Calculated properties

According to rev-vdW-DF2, Al(N(CH<sub>3</sub>)<sub>2</sub>)Cl<sub>2</sub> adspecies on the (110) surface of Al/Ni-terminated NiAl has a ΔE<sub>ZPE</sub> upon adsorption of 0.03 eV, a q<sub>Bader</sub>(ads) of -0.29 e, a ΔΦ (after minus before adsorption) at one adsorbate per 0.94 nm² of -0.01 eV and a harmonic ν<sub>max</sub> of the adsorbate of 2999 cm^-1.

According to HSE06 on r2SCAN geometries (VASP), C on Si's site at the single Shockley stacking fault (3,1) on (0001) in SiC [P63mc] (4H polytype, Zhdanov numbers counted towards the Si face, charge 0, relative to its cubic site in the bulk) (remark: not checked against measurements) has a segregation energy E<sub>seg</sub> (negative if favorable) in locally cubic stacking, 0.9 Å from the fault center on the anion-face side of 0.021 eV, a site energy ΔE in a hexagonal (h) stacking environment, 1.6 Å from the centre of the planar defect towards the cation-terminated face of 0.050 eV and a segregation energy E<sub>seg</sub> (negative if favorable) in locally cubic stacking, 3.5 Å from the fault center on the anion-face side of -0.009 eV.

According to scalar-relativistic r2SCAN, an isolated neutral Ga–Xe atom pair (most stable electronic state found, plus sign indicates excess positive charge on the Xe side) has a dipole moment at R = 0.3 Å of -0.80 D, a dipole moment at R = 0.35 Å of -0.46 D, a dipole moment at R = 0.4 Å of -0.40 D, a dipole moment at R = 0.45 Å of -0.38 D, a dipole moment at R = 0.5 Å of -1.93 D and a dipole moment at R = 0.6 Å of 0.09 D.

At the ωB97M-V/C-PCM//B3LYP-D4 level, the aqueous cleavage of the Si-H bond of Si(AsH2)(SiH3)(OH)-H (a cluster model of silicon with arsenic) by HF2⁻ (3 added explicit waters, c(etchant) = 1 mol/L, along the associative path) (remark: this method missed its lab check) shows a G(reactant complex) − G(separated reactants) at 25 °C of 21.5 kJ/mol, a ΔG‡(TS1) vs. separated reactants (Si–F formation, 25 °C) of 48.6 kJ/mol, a Gibbs free energy change for forming the intermediate adduct from the separated reactants at 25 °C of 26.2 kJ/mol, a Gibbs energy change from the separated reactants to transition state 2 (Si–H bond scission accompanied by hydrogen transfer) at 25 °C of 56.2 kJ/mol and a relative Gibbs energy of the post-reaction complex (25 °C, separated reactants as zero) of -64.5 kJ/mol.

According to HSE, C<sub>O</sub> in Dy<sub>2</sub>O<sub>3</sub> [Ia-3, No. 206] (remark: the host's gap may be too narrow; 4f levels left out) has an E(0/-) - E<sub>VBM</sub> of 3.37 eV, an E<sub>CBM</sub> - E(0/-) of 2.10 eV, an E(-/2-) - E<sub>VBM</sub> of 4.10 eV and an E<sub>CBM</sub> - E(-/2-) of 1.37 eV.

At the r2SCAN ΔSCF level, an O atom (neighbours In at 2.05 Å (which has 4 O), Zn at 2.12 Å (4 O), Zn at 2.14 Å (5 O), Zn at 2.19 Å (5 O); 2.74 Å from the defect) at an O vacancy (charge 0; the missing O was bonded to 1 In and 3 Zn; nearest metals In at 1.7 Å, Zn at 1.8 Å, Zn at 1.9 Å, Zn at 2.3 Å and Zn at 3.4 Å) in amorphous InZnO_x (In/Zn = 1/3) (remark: not checked against measurements; a learned potential made the glass) shows an O 1s core-level binding energy shift relative to the O average in the defect-free film of 0.09 eV.

According to HSE, Co<sub>Cu</sub> in cuprite Cu<sub>2</sub>O has a closest cobalt–oxygen distance, charge state +1 of 1.84 Å, a distance of the Co atom from the lattice site, charge +1 of 0.00 Å, a closest cobalt–oxygen distance, charge state 0 of 1.83 Å and a distance of the Co atom from the lattice site, charge 0 of 0.00 Å.

At the HSE level, a stack of pseudomorphic Si0.75Ge0.25 on Si(001) (interface 1) (remark: not checked against measurements) shows a conduction band offset (CBM of Si less that of Si0.75Ge0.25) of -0.05 eV.

According to HSE06-D3(BJ)//r2SCAN+rVV10 with a CCSD(T) cluster correction, the etch step (*O)SiF3 + H2(g) → *OH + SiHF3(g) (H2 breaking the last Si-O back bond; once the site has reacted with 2 HF) on amorphous SiO<sub>2</sub> surface bearing 4.1 OH per square nanometer (at the Si atom initially coordinated to three F at 1.56, 1.57 and 1.57 Å and one O at 1.60 Å, breaking the 1.60 Å bond, 1.45 nm² supercell) (remark: not checked against measurements; a better way to the gas may need less; one patch of a glass that a learned potential made; one site of one small amorphous model; the surface is metastable, as it has a lower form) has an energy required to desorb the volatile reaction product of 0.42 eV.

According to scalar-relativistic r2SCAN, an isolated neutral H–Lu atom pair (lowest-lying state found, classical elastic scattering, repulsive part of the interaction, Lu initially at rest, vs. H lab kinetic energy) (remark: not checked against measurements) has an elastic stopping cross section at 101 eV of 1.33 eV Å², an elastic stopping cross section at 302 eV of 1.94 eV Å², an elastic stopping cross section at 1006 eV of 2.52 eV Å² and an elastic stopping cross section at 3017 eV of 2.80 eV Å².

According to HSE06 on r2SCAN geometries, an O atom (bonded to 2 In and 1 Zn; 3.44 Å from the defect) at an O vacancy (charge +2; the missing O was bonded to 1 In and 3 Zn; nearest metals Zn at 1.8 Å, Zn at 2.7 Å, In at 3.1 Å, Zn at 3.5 Å and Ga at 3.6 Å) in amorphous In-Ga-Zn-O (In:Ga:Zn = 2:1:2) (remark: such values missed their lab check; a learned potential made the glass; includes a lasting rearrangement of the glass; the sign means little, as η is near 1) has a ¹⁷O quadrupolar coupling constant C_Q of -2.73 MHz.

At the r2SCAN-D4/SMD//B3LYP-D4 level, CH<sub>3</sub>C(O)OOH + SiH(GeH<sub>3</sub>)<sub>3</sub> → CH<sub>3</sub>COOH + Si(OH)(GeH<sub>3</sub>)<sub>3</sub> (in water) (purely implicit solvation in pure water, undissociated molecules at 1 M) (remark: checked against only a few measurements) shows a reaction free energy at 25 °C of -386.9 kJ/mol.

At the r2SCAN + T-matrix and Boltzmann transport level, B<sub>Al</sub> in AlSb [F-43m, No. 216] (neutral, defect concentration 1 × 10²⁰ cm⁻³) (remark: this method missed its lab check) shows a lattice thermal conductivity κ<sub>L</sub> at 200 K of 50.3 W/(m·K), a lattice thermal conductivity κ<sub>L</sub> at 400 K of 27.1 W/(m·K) and a lattice thermal conductivity κ<sub>L</sub> at 600 K of 18.4 W/(m·K).

At the HISS level, one added water molecule (whole or as two hydroxyls) in amorphous In-Ga oxide (In:Ga = 1:1) (Fermi level at the conduction band minimum, against water vapour) (remark: a learned potential made the glass; not checked against measurements, and a related check on crystals missed; without dispersion) shows a standard deviation over sites beside voids of the formation energy (charge 0, as two hydroxyls) of 0.25 eV and a standard deviation over sites beside voids of the formation energy (charge 0, as a whole molecule) of 0.31 eV.

At the optB88-vdW//rev-vdW-DF2 level, the CH<sub>2</sub>CH* fragmentation step giving CH<sub>2</sub>* + CH* on an Ni(111) slab (remark: not checked against measurements) shows a reaction energy with each species adsorbed separately of 0.06 eV.

According to PBE0-D3(BJ)/SMD//B3LYP-D4, silicon–oxygen bond hydrolysis by H2O(l) in hydrogen silsesquioxane modeled as the SiH<sub>3</sub>–OSiH<sub>3</sub> cluster (model with 3 extra explicit waters, reacting associatively in pure water) (remark: this method missed its lab check; the change with temperature is unreliable) has a log10 of the pseudo-first-order Eyring rate constant per bond in s⁻¹ at 80 °C in pure water of -0.2 and a log10 of the pseudo-first-order Eyring rate constant per bond in s⁻¹ at 160 °C in pure water of 0.7.

According to RPBE, the bcc Mo(110) / bcc W(110) junction (listed from the bottom up, strained by up to 0.3%, each crystal's close-packed rows turned from the last one's by 32°) (remark: the same calculation in r2SCAN missed its lab check; an idealized interface) has a W<sub>ad</sub> (W on Mo) of 4.64 J m⁻².

At the harmonic transition-state theory on RPBE//rev-vdW-DF2 level, the reaction Mo(cyclo[CCHCHCHCHCH])* → Mo* + cyclo[CCHCHCHCHCH]* on Mo/N-terminated β-Mo2N(001) shows a log₁₀ of the forward rate constant k<sub>f</sub> (s⁻¹) at 200 °C of -1.2, a log₁₀ of the forward rate constant k<sub>f</sub> (s⁻¹) at 300 °C of 1.3, a log₁₀ of the forward rate constant k<sub>f</sub> (s⁻¹) at 400 °C of 3.1 and a log10 of the reverse rate coefficient in s⁻¹ per surface site at 300 °C, for unit coverages of the reacting species of 5.9.

At the r2SCAN+rVV10 level, the ligand transfer O* + CCl4 → O-CCl3* + Cl*, which hands Cl to a top Al atom (originally bonded to 3 O) on bare a-Al<sub>2</sub>O<sub>3</sub> (1.11 nm² slab cell) (remark: one patch of a glass that a learned potential made) shows a zero-point correction to the activation barrier from the adsorbed state of -0.01 eV, a ZPE correction to the transition-state energy (vs. separated reactants) of 0.01 eV, a zero-point energy correction to the pre-reaction adsorption energy of 0.02 eV and a zero-point energy correction to the reaction energy, from separated reactants to product of 0.04 eV.

According to transition-state theory with Eckart tunneling on PBE0-D3(BJ)//ωB97X-D3(BJ), CrO<sub>2</sub>Cl<sub>2</sub> + BH<sub>3</sub> → CrH(O)<sub>2</sub>Cl + BH<sub>2</sub>Cl (gas-phase ligand exchange) (remark: not checked against measurements; overstated, as the saddle lies below the reactants) has a log₁₀[k<sub>∞</sub>(100 °C)/(cm³ molec⁻¹ s⁻¹)] of -10.7, a log₁₀[k<sub>∞</sub>(200 °C)/(cm³ molec⁻¹ s⁻¹)] of -11.2, a log₁₀[k<sub>∞</sub>(300 °C)/(cm³ molec⁻¹ s⁻¹)] of -11.5 and a log₁₀[k<sub>∞</sub>(400 °C)/(cm³ molec⁻¹ s⁻¹)] of -11.6.

According to optB88-vdW//rev-vdW-DF2, the reaction N2H4* → 2 NH2* on Mo(110) precovered with 2.3 (Cp) per nm² (1.75 nm² cell) (remark: the same calculation in rev-vdW-DF2 missed its lab check on clean surfaces' barriers) has an activation energy from the adsorbed reactant of 0.17 eV and an E<sub>TS</sub> − E(separately adsorbed products) of 3.09 eV.

According to ωB97X-D3(BJ), the gas-phase ligand exchange CoCp2 + AlCl3 → CoCpCl + AlCpCl2 has a length of the reacting Co–C bond in the first reactant of 2.08 Å, a Mayer's bond order for the reacting cobalt-carbon bond in the first-listed reactant of 2.18, a Co Hirshfeld charge (first reactant) of 0.12 e, a separation between the Al and Cl atoms of the second reactant's reacting bond of 2.07 Å, a Mayer's bond order for the reacting aluminum-chlorine bond in the second-listed reactant of 1.27 and a Hirshfeld atomic charge q(Al) in the second reactant of 0.54 e.

At the CCSD(T)//ωB97X-D3(BJ) level, the gas-phase dissociative ionization e⁻ + AlHBr2 → AlHBr⁺ + Br + 2 e⁻ (remark: not checked against measurements) shows a 0 K thermochemical limit for the reaction of 11.61 eV.

According to HSE, Ni<sub>i</sub> in alpha-GaN (charge +2, spin 1, about C3v symmetry, nucleus: Ni with 6 N at 2.08 to 2.33 Å and 6 Ga at 2.29 to 2.63 Å, part of the defect and with the most spin) (remark: transition-metal guests' couplings missed their lab check; much of the isotropic part may be the PAW potential's error; the orbital term is left out, and may be large) has an isotropic ⁶¹Ni hyperfine interaction of 64.3 MHz.